1. VWSe2S2 in P3m1, #156: rev-vdW-DF2 DOS near EF (about ±0.2 eV) 0.598 states/eV per atom